Simulation summary

compound & symmetry & method & states at the Fermi level [per eV per atom] \\
\hline
hexagonal ScPdSn & P$\bar{6}$2c, no. 190 & r2SCAN & 0.33 \\